First-principles data

compound, symmetry, case, method, remark, result
CH3OH adsorbed on Mo(321) already carrying 2.7 CH2CHCH2 adsorbates per square nanometre, -, surface cell area 1.11 nm², r²SCAN+rVV10//rev-vdW-DF2, the same calculation in rev-vdW-DF2 missed its lab check on clean surfaces, E_ads (negative if bound) -0.88 eV; change in adsorption energy relative to the clean surface (positive = weaker binding) 0.32 eV
"EtOH adsorbed on hydroxylated MgO(111), with 13.1 bridging OH per nm²", -, "coverage 1.09 per nm², intact", r²SCAN+rVV10, -, "substrate deformation energy E_def,sub 0.20 eV; adsorbate deformation energy 0.03 eV; interaction energy of the deformed adsorbate and surface -0.88 eV; nonlocal correlation contribution to the adsorption energy (dispersion) -0.19 eV"
gaseous GeH(OH)3, -, name: trihydroxygermane, binary-encounter-Bethe (BEB) theory on G0W0 levels//ωB97X-D3(BJ), this method missed its lab check, peak electron-impact TICS 9.24 Å²
F adatom on Hf/N-terminated HfN(100), -, -, r²SCAN+rVV10//rev-vdW-DF2, the same calculation in rev-vdW-DF2 missed its lab check, E_ads (negative if bound) -6.39 eV; E_form using HF gas and H2 gas as references -2.72 eV
Co substituting for Sc at the Σ11 (113)[1-10] symmetric tilt grain boundary of L1₂ Al3Sc, -, 0.9 solutes per nm² of boundary, LDA + Landauer transport, the same calculation in r2SCAN missed its lab check on pure metals' clean boundaries; the functionals differ widely on the added resistance; what a magnetic solute adds depends strongly on the functional; the functionals differ on the solute's moment; may not be converged; its magnetic state is unsure, "spin-up RA product 3.43 fΩ m²; specific resistance, ↓ spin channel only 3.43 fΩ m²"
Ga3AlP4, P-43m, "interstitial Ru, an ordered alloy", r2SCAN meta-GGA, the spin is unsure; a lower state may be missing, "Ru site-projected magnetic moment inside the PAW augmentation sphere, defect charge 0 1.41 Bohr magnetons; Ru site-projected magnetic moment inside the PAW augmentation sphere, defect charge -1 0.70 Bohr magnetons"
monoclinic HfO2, P21/c, "vacancy of Hf next to interstitial H, net spin 0 μB at charge +1 and 1 μB at charge 0, in a metastable form at charge 0", r2SCAN meta-GGA, one vibration describes it poorly; from an extrapolated curve; such values missed their lab check, "Huang–Rhys factor in charge state +1, starting from the geometry of charge state 0 28"
otherwise clean InAs(110), -, "reaction H2(g) + CH3* → H* + CH4(g) (exchange with a surface group; the molecule's H atom bonds to the surface group's C atom, and the rest of the molecule stays on the surface) at a surface In atom, a neighbouring As bears H, 1.57 nm² cell", ωB97M-V//r²SCAN+rVV10, not checked against measurements, "ΔE_ads before reaction (negative if bound) -0.12 eV; overall reaction energy, from separated reactants to separated products -0.09 eV; E(adsorbed products) − E(separated reactants), before desorption -0.35 eV; desorption energy of the gaseous product 0.27 eV"
N in-diffusion at the Si/Ti-terminated C54-TiSi2(131) surface, -, "axes a < b < c, the most weakly bound atom of an adsorbed layer of 5.4 N atoms/nm² (4 per cell), with the others left on the surface, from its most stable site up to 2.15 Å deep to that 2.15 to 4.3 Å deep", rev-vdW-DF2, "not checked against measurements; metastable, as a structure with a displaced host atom lies lower", ZPE-uncorrected overall barrier 2.03 eV; ZPE(TS) − ZPE(IS) -0.02 eV; frequency factor at 300 °C 7.7e+12 s⁻¹
RhCl3···CH3C(O)OH reactant complex on the gas-phase protonolysis pathway to Rh(CH3C(O)O)Cl2 + HCl, -, singlet spin state, r²SCAN-D4//ωB97X-D3(BJ), not checked against measurements; a ground state's spin is unsure, enthalpy at 298 K with respect to the infinitely separated reactants -120.5 kJ mol⁻¹
tetragonal TaAs, #109, "suspended (001)-oriented film, 0.59 nm in thickness,, thickness: 4 atomic layers, termination: asymmetric (Ta on top), top-side adsorbate: ordered H at 8.4 atoms/nm², temperature: 300 K, transport axis: in-plane <100> with the higher conductance", RPBE on rescaled r²SCAN geometries, not checked against measurements; functionals differ widely on its moments, G_ball/W 4.28 G₀/nm; ballistic electrical conductance divided by cross-section area 0.561 ×10¹⁵ S/m²; ballistic conductance per unit area relative to bulk 13.9; CRTA conductivity divided by the bulk value at identical τ 9.29; percentage of ballistic conductance carried by majority-spin electrons 46 %; ballistic conductance ratio G/G_clean (same crystallographic direction) 0.929
amorphous ternary oxide containing indium and gallium in a mole ratio of 2 to 1, -, "O atom (neighbours Ga at 1.89 Å (which has 4 O), Ga at 1.94 Å (4 O), In at 2.39 Å (6 O); 3.24 Å from the defect) at an O vacancy (charge 0; the missing O was bonded to 1 In and 2 Ga; nearest metals In at 1.7 Å, Ga at 1.8 Å, Ga at 2.5 Å, Ga at 3.3 Å and In at 3.4 Å), spectral broadening 1 eV, measured ZnO peak used as the energy calibration standard", r²SCAN with half a core hole, not checked against measurements; a learned potential made the glass; includes a lasting rearrangement of the glass, "O K-edge XANES peak height (absolute cross section, peak 1 of 3) 1.24 Mb; O K-edge absorption cross section at the 2nd of 3 peaks 0.84 Mb; O K-edge absorption cross section at the 3rd of 3 peaks 0.52 Mb"
gaseous CH3CCl3, -, "name: 1,1,1-trichloroethane", binary-encounter-Bethe (BEB) theory on G0W0 levels//ωB97X-D3(BJ), not checked against measurements, "k_ion (Maxwellian electrons, kBT = 2 eV) 2.4e-16 m³/s; k_ion (Maxwellian electrons, kBT = 3 eV) 2.4e-15 m³/s; k_ion (Maxwellian electrons, kBT = 5 eV) 1.8e-14 m³/s; k_ion (Maxwellian electrons, kBT = 10 eV) 1e-13 m³/s"
Al on Ga's site near the interface of amorphous SiO2 on β-Ga2O3(-201), -, site 2.5 Å deep in the β-Ga2O3 layer from interface 1, r2SCAN meta-GGA, one site in one model; includes a wider rearrangement of the stack; involves a charge at which the stack's own anions bond to each other; the same calculation in HSE06 missed its lab check, (+2/0) charge transition level above the VBM of β-Ga2O3 0.19 eV
wurtzite GaN, P63mc, "Mn on Ga's site next to interstitial Li, charge +1, spin 2, about C1 symmetry, nucleus: Ga with 4 N at 1.94 to 1.96 Å, 3.14 Å from the atom with the most spin", HSE06 hybrid DFT, the isotropic part lacks core polarization, ⁶⁹Ga principal hyperfine coupling constant (smallest in magnitude) 12.4 MHz; gallium-69 hyperfine parameter along the principal axis of second-strongest coupling 13.0 MHz; ⁶⁹Ga A-tensor eigenvalue of largest magnitude 15.7 MHz
F-43m GaSb host with germanium incorporated at 1.56% of the antimony lattice positions (2.7×10²⁰ cm⁻³), -, "periodic dopant array, charge state q = 0, cell fixed to the undoped r2SCAN+rVV10 lattice, no SOC", r2SCAN meta-GGA, not checked against measurements, hole–dopant scattering potential (rms matrix element × cell volume) for states 0.45 Å⁻¹ apart and 0.22 eV from the band edge 35 eV Å³
bare Pt(111), -, "surface Pt atom (bonded to H and 9 Pt, and to Si of the adsorbate; 0.2 Å above the adsorbate-free surface's top heavy atom; one of 6 alike) beside reacted trisilylamine (split into H3NSi3 (on Pt) and 6 × H (on Pt)), coverage 0.94 per nm²", RPBE ΔSCF on r²SCAN+rVV10 geometries, "its lab check passed, but had no case like this; other products may be lower", "Pt 4f7/2 BE (vs. EF, one-point calibration to experiment) 71.70 eV; ΔBE(Pt 4f7/2) vs. the substrate peak 0.64 eV"
ordered Hf0.5Zr0.5O2, #7, "Y_Zr-Y_Zr, polar orthorhombic phase, Hf and Zr in alternate (001) planes, charge -1, spin 1/2, about C1 symmetry, nucleus: O with 2 Hf at 2.10 to 2.17 Å, 1 O at 2.38 Å and 1 Y at 2.40 Å, with the most spin", HSE06 hybrid DFT, this charge is never the stable one, principal component of A(¹⁷O) with the smallest absolute value 55.3 MHz; ¹⁷O HFC principal value Aii (second largest in magnitude) 56.7 MHz; ¹⁷O A-tensor eigenvalue of largest magnitude -262 MHz; core spin-polarisation contribution to A_iso(¹⁷O) 90.6 MHz
single Cs atom on suspended h-BN monolayer with a tetravacancy centred on one N whose 6 edge atoms are each terminated by one H, -, at the saddle point for penetration through the sheet, r²SCAN+rVV10, -, E_def(sheet) 1.80 eV
an extra Sb atom in amorphous Ti42Si8N50, -, "relaxed from the largest voids, mean over sites", r2SCAN meta-GGA, a learned potential made the glass, "net atomic charge of Sb from Bader analysis, saddle point of the easiest hop -0.50 e; QTAIM atomic volume of Sb at the saddle point of the hop with the smallest migration barrier 31.3 Å3; Sb magnetic moment at the saddle point of the easiest hop 0 Bohr magnetons; nearest-neighbour distance of Sb at the saddle point of the lowest-barrier hop 2.33 Å"
2H-WS2 (P63/mmc) containing 2.3×10²¹ cm⁻³ substitutional Sb_S defects (6.25% of S sites), -, "periodically doped bulk layered solid, neutral dopants, cell held at the pristine r2SCAN+rVV10 size and shape, no spin-orbit interaction", LAK on r²SCAN+rVV10 geometries, not checked against measurements; its carriers are neither clearly free nor bound, M_tot per dopant 0.69 Bohr magnetons; local spin moment m_Sb 0.15 Bohr magnetons; spin moment on the atoms adjacent to Sb 0.18 Bohr magnetons
cubic Rh, #225, "interstitial N-N pair, 108-site supercell, N–N distance 4.66 Å, no shared host neighbors, each N coordinated by 6 Rh", RPBE on rescaled r²SCAN geometries, not checked against measurements, Eb (positive if bound) -0.012 eV
amorphous SiO2 with 4.1 F/nm², -, "ligand transfer F* + SnCl4 → Cl* + SnFCl3, which hands Cl to a top Si atom (originally bonded to 3 O and 1 F), 1.45 nm² surface cell", transition-state theory on HSE06-D3(BJ)//r²SCAN+rVV10, "r2SCAN+rVV10 missed its lab check on barriers; one patch of a glass that a learned potential made; the surface is metastable, as it has a lower form", "log10 of the pseudo-first-order rate constant in s⁻¹ per free site, from the gas at 1 Torr and 150 °C -12.1; log10 of the pseudo-first-order rate constant in s⁻¹ per free site, from the gas at 1 Torr and 250 °C -9.7; log10 of the pseudo-first-order rate constant in s⁻¹ per free site, from the gas at 1 Torr and 350 °C -8.1; log10 of the rate constant (s⁻¹) from the adsorbed state at 150 °C -8.6; log10 of the rate constant (s⁻¹) from the adsorbed state at 250 °C -4.8; log10 of the rate constant (s⁻¹) from the adsorbed state at 350 °C -2.2"
amorphous In-Ga-Zn oxide (In:Ga:Zn = 1:3:2), -, "O atom (bonded to 2 Ga and 2 Zn; 3.99 Å from the defect) at interstitial H (charge +1; as a hydroxyl; nearest metals Zn at 2.3 Å, Ga at 2.3 Å, Zn at 2.8 Å, Ga at 2.9 Å and Ga at 3.0 Å)", r2SCAN meta-GGA, "such values missed their lab check; a learned potential made the glass; includes a lasting rearrangement of the glass; the sign means little, as η is near 1", C_Q(¹⁷O) 3.27 MHz; asymmetry parameter η of the electric field gradient tensor 0.92
"hydroxylated wurtzite ZnO(0001), with 5.6 bridging OH per nm²", -, "surface O atom (bonded to Zn, and to Sn of the adsorbate; 0.6 Å above the adsorbate-free surface's top heavy atom) beside the adsorbed product of the step O-SnCl3* + H2O → O-SnCl2(OH)* + HCl (earlier: SnCl4 binds at O-H and loses Cl as HCl), coverage 0.92 per nm²", PBEsol ΔSCF on r²SCAN+rVV10 geometries, "its lab check passed, but had no case like this; the slab has an unscreened polarization field; the slab's own field lowers the top's lines by roughly 0.2 eV against the substrate's; the product may have lower forms", BE(O 1s) relative to E_vac of the surface prior to adsorption (single-line experimental calibration) 532.69 eV; ΔBE(O 1s) vs. the substrate peak -0.84 eV
tetragonal ordered In0.5Al0.5P, #115, Cu_i, DD-RSH-CAM + a hydrogenic model with r²SCAN's band mass, a lower state may be missing; less sure for a partly filled d or f shell; this method missed its lab check, (1+/0) CTL above the VBM 2.33 eV; (1+/0) CTL below the CBM 0.05 eV
Ru54W36C10 with an amorphous structure, -, melted and then quenched, r²SCAN on PBEsol geometries, a learned potential made the glass, approx. PDOS_Ru(EF)/ΣPDOS(EF) 67 %; approx. PDOS_W(EF)/ΣPDOS(EF) 31 %; approx. PDOS_C(EF)/ΣPDOS(EF) 1 %
wurtzite AlN, -, "H_i-Mg_Al, charge -1, spin 1/2, about Cs symmetry, nucleus: Al with 4 N at 1.87 to 1.90 Å, 4.0 Å from the atom with the most spin", r²SCAN on HSE06 geometries, this charge is never the stable one, ²⁷Al nuclear quadrupole coupling constant (NQCC) 1.95 MHz; spin-up minus spin-down electron count in the atom's Voronoi cell 0.010 electrons
zinc-blende ZnS, F-43m, "Mg on Zn's site, with the pure elements as reservoirs", HSE06 hybrid DFT, not checked against measurements, energy of defect formation with the Fermi level at the gap centre -1.05 eV; equilibrium charge state for a mid-gap Fermi level 0.00 e; defect formation energy at the valence band maximum (q = 0) -1.05 eV
an O vacancy with added Cl near the interface of HfO2 on Si(001), -, "0.3 Å into the amorphous HfO2 from interface 1, the upper (001) face of Si against HfO2", r2SCAN meta-GGA, one site in one model; the defect moves or rebonds away from this site; a nearby site is lower; includes a wider rearrangement of the stack; not checked against measurements, "Cl binding energy with respect to the isolated atom, Fermi energy at the valence-band edge of Si (positive if binding is favourable) 4.68 eV; chlorine binding energy referenced to the free atom for a Fermi level in the middle of the silicon band gap (positive when bound) 4.30 eV; Cl binding energy with respect to the isolated atom, Fermi energy at the conduction-band edge of Si (positive if binding is favourable) 3.92 eV"
H-terminated 4H-SiC(000-1) (one H per surface C), -, "surface Si atom (bonded to 3 C, and to O of the adsorbate; 0.5 Å below the adsorbate-free surface's top heavy atom) beside adsorbed atomic O, surface coverage 1.02 nm⁻²", r²SCAN ΔSCF on r²SCAN+rVV10 geometries, "at best metastable, as a reacted form is lower; a bond of the surface opens", "BE(Si 2p3/2) relative to E_vac of the surface prior to adsorption (single-line experimental calibration) 103.89 eV; ΔBE(Si 2p3/2) vs. the substrate peak 0.45 eV; Si 2p3/2 XPS shift due to initial-state effects, measured from the substrate's own peak 0.07 eV; core-hole screening contribution to the Si 2p3/2 BE shift relative to the substrate signal 0.38 eV"
a Ga dangling bond (backed by two Sb and one O) near the interface of Al2O3 on Ga-terminated GaSb(001), -, "0.2 Å into the GaSb from interface 1, the upper cation-terminated (001) face of GaSb against Al2O3, total charge 0, reaction: Ga• + HF → Ga-F + H", HISS, "one path at one site in one model; the released atom ends up bonded, not free; an end point may not be fully relaxed; more than one step, with one saddle converged; the path dips below its start; the reactants have a lower arrangement; not checked against measurements", Ea (forward) 0.64 eV